Computed values

## rhombohedral Lu-Sc-Ru-Ni compound LuSc₃Ru₆Ni₂ in No. 160
DFT-PBEsol results
ΔE_f: -0.39 eV per atom

## monoclinic ordered SbGaS₀.₅Se₂.₅ in No. 8, +0.75% uniaxial strain parallel to [001]
rev-vdW-DF2 results
V/N: 24.7 Å³/atom